DFT results

Calculations on the reaction HMe-amd* → Me-amd* + H* on Ni-terminated δ-Ni2Si(100) (axes b < a < c) (HMe-amd: N,N'-dimethylacetamidine, Me-amd: N,N'-dimethylacetamidinate) with rev-vdW-DF2 (remark: not checked against measurements) yield an energy of reaction with all species adsorbed separately of 0.08 eV.
Calculations on the reaction N-H* + AlCl3 → N-AlCl2* + HCl on amorphous Si3N4 with 4.3 NH2 and 4.3 NH per nm² (1.16 nm² cell) with r2SCAN+rVV10 (remark: not checked against measurements; its edge-sharing tetrahedra may be unusually reactive; one patch of a glass that a learned potential made; the adsorbed by-product has given its proton to another atom; the slab has a lower form) yield an E(adsorbed products) − E(separated reactants) of -1.93 eV and an E$_{des}$ of the gaseous product of 0.95 eV.
Calculations on the reaction Ru(Me-amd)2(CO)* → Ru(Me-amd)2* + CO* on Ru(10-11) (Me-amd: N,N'-dimethylacetamidinate) with r2SCAN+rVV10//rev-vdW-DF2 (remark: this method puts whole depositions too far uphill) yield an energy of reaction with all species adsorbed separately of -0.57 eV.
Calculations on the surface step CH$_{2}$C(O)CHC(CH)O* + O* → CH$_{2}$C(O)CHC(C)O* + OH* on the (111) face of molybdenum with optB88-vdW//rev-vdW-DF2 (remark: not checked against measurements) yield an energy of reaction with all species adsorbed separately of -0.04 eV.
With optB88-vdW//rev-vdW-DF2, we obtain for the CH$_{2}$NC* → CH$_{2}$* + CN* step on ruthenium/silicon-terminated CsCl-type RuSi(110) (remark: not checked against measurements) an energy of reaction with all species adsorbed separately of 0.32 eV.
With rev-vdW-DF2, we obtain for the reaction ScCp2* + AlH(CH3)2Cl* → ScHCp2* + Al(CH3)2Cl* on Al/Sc-terminated Al3Sc(111) (remark: this method puts whole depositions too far uphill) an energy of reaction with all species adsorbed separately of -0.20 eV.
With r2SCAN+rVV10, we obtain for the reaction Ga (second layer) + Ge (top layer) → Ga (top layer) + Ge (second layer) (direct exchange between the top two layers; the two bonded atoms swap places directly, with no adatom or vacancy to help) on adsorbate-free Ge-terminated Si(001) surface with 2×1 periodicity (A = 2.36 nm² per surface cell) (remark: not checked against measurements) an energy of the products relative to the reactants of -0.43 eV and an E$_{rxn}$ to the product, at the best site located of -0.50 eV.
With r2SCAN+rVV10, we obtain for the reaction O-H* + O-SiMe2(NMe2)* → (O)2SiMe2* + HNMe2 (later ligand exchange; following O-H* + SiMe2(NMe2)2 → O-SiMe2(NMe2)* + HNMe2; the grafted Si is bonded to one O of the surface) on amorphous InGaZnO$_{4}$ surface bearing 6.9 OH groups per nm² (A = 1.16 nm² per surface cell) (remark: not checked against measurements; may be largely strain; one patch of a glass that a learned potential made; other bonds change too) an overall reaction energy, products separated of 1.19 eV, a pre-desorption reaction energy (to adsorbed products) of 0.81 eV and a desorption energy of the gas-phase product of 0.38 eV.
With r2SCAN+rVV10//rev-vdW-DF2, we obtain for the reaction WOI4* → WOI3* + I* on Si-terminated tetragonal WSi2(112) (remark: this method puts whole depositions too far uphill; the surface itself rearranges) an energy of reaction with all species adsorbed separately of -1.13 eV.
Calculations on the reaction GeH4 → GeH3* + H* (with the H going to the surface's O) on a-HfO$_{2}$ with an OH site density of 6.7 sites/nm² (A = 1.19 nm² per cell) with ωB97M-V//r2SCAN+rVV10 (remark: not checked against measurements; one patch of a glass that a learned potential made; other bonds change too) yield an E(adsorbed products) − E(separated reactants) of 0.42 eV.
Calculations on the bond cleavage step SiHN(C(CH$_{3}$)(NCH$_{3}$))(CH$_{3}$)* → SiN(C(CH$_{3}$)(NCH$_{3}$))(CH$_{3}$)* + H* on the Si termination of IrSi(011) in the b < a < c setting with r2SCAN+rVV10//rev-vdW-DF2 (remark: not checked against measurements) yield an energy of reaction with all species adsorbed separately of -0.05 eV.
Calculations on the reaction Ru(PhEt)(Et-chd·H)* + H2 → Ru(Et-chd·H)(H2)* + PhEt on OH-terminated amorphous SiO$_{2}$ (4.1 groups/nm²) bearing O-Ru(PhEt)(Et-chd·H)* formed from Ru(PhEt)(Et-chd) and O-H* (A = 1.45 nm² per cell) with optB88-vdW//r2SCAN+rVV10 (remark: not checked against measurements; one patch of a glass that a learned potential made; the precursor's own reaction is doubtful; the slab has a lower form) yield an overall energy change of reaction from isolated reactants to isolated products of 1.58 eV.